Computed values

With DFT-HSE06, we obtain for V2TiGa2 (P4/mbm, no. 127) an E_f of -0.25 eV per atom.
Calculations on ScAuSnS2Se (Cmcm, no. 63) with DFT-PBEsol yield a m_e* of 0.33 m_0.
Calculations on the (010) surface of ordered Rb0.6Li0.4I (Immm, no. 71) (film thickness 6.1 Å) with HISS yield an ionization potential (IP) of 6.46 eV.
Calculations on the (010) surface of Ti2W (P21/m, no. 11) (film thickness 11.2 Å) with DFT-r2SCAN yield an electron work function of 4.38 eV.
With BEEF-vdW, we obtain for Sr2Pd3ZnSi4 (C222) an electronic DOS in a window of about ±0.4 eV centered on the Fermi energy of 0.415 states/eV per atom.
Calculations on a neutral S vacancy (site 1 of 3) in Ho3CuSiS7 (P63) (24-atom cell) with HISS yield a calculated maximum bandgap in the neighbourhood of the Fermi energy of 1.939 eV, a calculated occupied-unoccupied gap of 1.939 eV, a total magnetic moment per cell of 24 μB and a largest atomic spin magnetic moment of 3.994 μB.
With PET-MAD-S 1.6 (machine-learned potential), we obtain for the (010) surface of Al2B3As3Sb2 (Imm2, no. 44) (film thickness 3.7 Å) (remark: doubtful: the cells may differ in a second way, such as a distortion that only some of them made, so their differences needn't come from the stated change) a surface energy σ of 0.57 J m⁻².
With DFT-HSE06, we obtain for a neutral Na vacancy (site 2 of 2) in Na2GeHfSe4 (P2/m) (32-atom cell, from the pure elements) (remark: doubtful: it includes the strain energy of another functional's geometry) a formation enthalpy of 2.14 eV.
With r2SCAN+D3(BJ)-ATM, we obtain for a neutral Ca antisite on the Ru site in CaRu2O6 (P-31m, no. 162) (27-atom host supercell) a total magnetic moment per cell of 0.000 μB and a largest atomic spin magnetic moment of 1.581 μB.
With HSE06+D3(BJ), we obtain for a substitutional Br impurity at the I site in NaH2I (P21/m, no. 11) (1 out of 8) a calculated maximum bandgap in the neighbourhood of the Fermi energy of 5.473 eV and a calculated occupied-unoccupied gap of 5.473 eV.
With EAM (force field), we obtain for PtCu2Ag3 (Cm, no. 8) (remark: doubtful: it relaxed to a cell whose proportions differ from the given one's by over 8%) a bulk modulus of 135 GPa.
With HISS, we obtain for a 2D sheet of CuF3 (C2/m, no. 12) (2-layer slab) an ionization potential (IP) of 12.73 eV.
With DFT-HSE06, we obtain for neutral interstitial S in Pb6S2Se3Te (P-3m1, no. 164) (36-atom host supercell) a calculated maximum bandgap in the neighbourhood of the Fermi energy of 0.705 eV and a calculated occupied-unoccupied gap of 0.705 eV.
With DFT (LDA), we obtain for the (10-11) surface of RuIr3 (P63/mmc, no. 194) (film thickness 9.6 Å) (remark: doubtful: it includes the strain energy of another functional's geometry) a surface energy σ of 3.33 J m⁻².
Calculations on the (110) surface of Tl2RuCl2Br4 (C2/m, no. 12) (film thickness 11.3 Å) with DFT-r2SCAN yield an ionization potential (IP) of 6.11 eV.
Calculations on ZrNiIr (Imma, no. 74) with DFT-r2SCAN yield a crystal density of 12.41 g/cm3, a mean NN distance of 2.619 angstrom, a length of lattice vector a of 4.864 angstrom, a lattice constant b of 5.298 angstrom, a c of 7.108 angstrom and a mean interatomic distance between nickel and its 6 nearest neighbouring atoms of 2.496 angstrom.